HSE run on Hg8Cd7PdO16 [P-1] finished: calculated bandgap energy = 1.6 eV
r²SCAN+rVV10 run on Cs3BAs2 [C2/c], (110) surface finished: surface energy γ = 0.3 J/m2